DFT results

initially bare amorphous Al2O3 surface after substitution of 2 Cl for each of 7.2 O atoms per nm², lateral cell area of 1.11 nm²
functional: r2SCAN+rVV10
remark: a rebuilt layer, which a real surface needn't reach; from a provisional projection; one patch of a glass that a learned potential made
mean Cl-Al ICOHP (added Cl bonded to 2 Al): -4.57 eV
mean Cl-Al bond order ICOBI (added Cl bonded to 2 Al): 0.53